Calculated properties

| crystal | symmetry | case | functional | calculated minimum direct energy gap [eV] | lab value |
|---|---|---|---|---|---|
| Ga4NP2As | Pmm2 | - | r²SCAN+D3(BJ)+SOC | 0.582 | - |
| AuInSe₂ | R3̄m | - | HSE06 | 1.085 | - |
| B₃NP₂ | Imm2 | - | HSE06 | 1.855 | - |
| Ga₂S₂Te | I4₁md | -0.75% equibiaxial strain in (110) | HSE06 | 3.109 | - |
| tetragonal SiS2 | I-42d | -3% uniaxial strain along [001] | HSEsol | 4.241 | - |
| RbNbSe₃ | Cmc2₁ | +1% equibiaxial strain in (001) | SCAN | 0.157 | - |
| Rb₃Cl₂Br | P3̄m1 | - | r²SCAN0 | 6.609 | - |
| BaTiNb₂O₈ | P3̄m1 | uniaxial [112̄0] strain of -1.5% | vdW-DF3-opt2 | 2.967 | - |
| CsAgSnCl₆ | P312 | strained +4.5% in shear between [112̄0] and [11̄00] | LDA | 1.424 | - |
| CsBiTe₂ | R3m | - | HSE06 | 1.814 | - |
| ordered BeCd₀.₅Zn₀.₅S₂ | P3m1 | - | GAM | 2.316 | - |
| rhombohedral lanthanum aluminum oxide | R3̄c | -1.5% equibiaxial strain in (0001) | HISS | 5.964 | unstrained LaAlO3 (perovskite, R-3c): band gap 5.6 eV |
| ordered AgAlSeTe₀.₅S₀.₅ | P1 | at p = 2 GPa | r2SCAN | 1.938 | - |
| gallium sesquisulfide | Imm2 | - | PBEsol | 1.535 | Ga2S3 (Cc): band gap 3.2 eV |
| rutile germanium oxide | P4₂/mnm | uniaxial [001] strain of -2% | AM05 | 1.876 | unstrained GeO2 (rutile, P42/mnm): band gap 4.68 eV |
| GaAl₅N₆ | P3m1 | uniaxial [0001] strain of -3%, laterally clamped | GLLB-SC | 5.636 | - |